DFT-HSE06 gives RhNi2AgAl4 intermetallic (P4/mmm) an atomic volume of 13 Å³ per atom. HSE06+D3(BJ) predicts that KSeS7 (Cm) has a density of states within about 0.2 eV of the Fermi energy of 0.235 states/eV per atom. vdW-DF3-opt2 gives BaSrCa2Sb2O (I4mm) an atomic volume of 29 Å³ per atom. vdW-DF3-opt2 predicts that Ag2HfWO6 (R-3) has an atomic volume of 12 Å³ per atom. DFT-HSE06 predicts that Zn3SSe2 (I-4m2) has a calculated band gap of 2.7 eV. DFT-PBEsol gives LaPtGe (lanthanum platinum germanide) (I41md) a formation energy of -1.1 eV per atom. WC gives NiGa2Se4 (nickel gallium selenide) (P-42m) a formation energy of -0.3 eV per atom. DFT-r2SCAN gives scandium phosphate (P21/c) an electron band mass of 1.48 mₑ. PET-OMat-S (machine-learned potential) gives Ba2SeTe (R-3m) an atomic volume of 41 Å³ per atom. DFT-r2SCAN gives ordered CaZn2STe0.5Se1.5 (C2) an average distance from the Ca site to its 4 nearest neighbors of 2.746 angstrom. optB88-vdW gives In2H2IBr3 (P3m1) a calculated band gap of 0.0 eV. PET-OMat-S (machine-learned potential) predicts that MgHg2S3 (magnesium mercury sulfide) (Imm2) has a K0 of 51 GPa. DFT-r2SCAN gives ordered Zr1.5Ti0.5FeAl3 (R3m) (remark: doubtful) a net spin moment of 0.3 μB/atom. DFT-HSE06 gives BaLaAu2As2 (barium lanthanum gold arsenide) (P-3m1) (remark: doubtful: it includes the strain energy of another functional's geometry) a formation energy of -1.1 eV per atom. TASK predicts that Zn3Pb3Se5Te (P3m1) has an electron band mass of 1.01 mₑ. DFT-PBEsol predicts that AlBAs2 (R3m) ((0001) in-plane biaxial strain of +2%) has a lattice strain Δd/d0 of the (0001) planes of -0.771 %. DFT (LDA) gives Na2MnSnS4 (sodium manganese tin sulfide) (I-4) ((001) in-plane biaxial strain of +1%) a highest spin moment of any atom of 4.061 μ_B. TM predicts that MoVSi2 (molybdenum vanadium silicide) (P2/m) has an atomic volume of 13 Å³ per atom. DFT-r2SCAN predicts that BaCaBO3F (P-6) has a lowest optical-branch frequency at the BZ center (negative for an imaginary mode) of 106.9 cm⁻¹, a one-third of the trace of the high-frequency dielectric tensor of 2.798, a n_avg (long-wavelength limit, mean over directions) of 1.673 and a birefringence (ne − no) of -0.025. DFT-r2SCAN gives Lu2PtAl3 (R-3m) (on the lattice of La2PtAl3) a product of resistivity and electron mean free path along the c direction of 11.98 10⁻¹⁶ Ω m². DFT-r2SCAN predicts that K2PbSe2O8 (R-3m) ((11-20) in-plane biaxial strain of -2.4%) has a lowest optical-branch frequency at the BZ center (negative for an imaginary mode) of 12.36 cm⁻¹, a one-third of the trace of the high-frequency dielectric tensor of 3.125 and a n_avg (long-wavelength limit, mean over directions) of 1.768. BLYP predicts that ordered Cs0.5Rb0.5CaSb (P4mm) has a lowest optical-branch frequency at the BZ center (negative for an imaginary mode) of 38.50 cm⁻¹, a one-third of the trace of the high-frequency dielectric tensor of 6.059, a n_avg (long-wavelength limit, mean over directions) of 2.462 and a birefringence (ne − no) of -0.168. DFT-PBEsol gives LuScIn2N4 (I4/mmm) (at 8 GPa) (remark: without LO-TO splitting) a highest phonon wavenumber at q = 0 (without LO–TO splitting) of 516 cm⁻¹. DFT-r2SCAN predicts that In4Al3As2Sb5 (R3m) (under uniaxial strain of +2% in the [0001] direction) has a cell parameter a of 4.407 angstrom, a lattice constant c of 77.63 angstrom, a mass density of 4.956 g/cm^3, a mean nearest-neighbour (NN) spacing of 2.683 angstrom, a min. As–1NN distance of 2.495 angstrom and a longest As bond length in the first coordination shell of 2.692 angstrom.